Computed values

Q: What does rev-vdW-DF2 give for splitting of Si(CH3)(OH)* into co-products CH3* and SiOH* on the (110) face of tungsten (remark: this method missed its lab check)?
A: The forward barrier E_a,fwd, referenced to the adsorbed reactant is 0.58 eV.